DFT results

amorphous InGaZnO4 (cooled at 3 K/ps), O atom (bonded to 2 In, 1 Ga and 1 Zn at 1.93 to 2.22 Å), defect-free, quenched sample 2
functional: HSE06 on r²SCAN geometries
remark: such values missed their lab check; a learned potential made the glass
quadrupole coupling C_Q of ¹⁷O: 2.61 MHz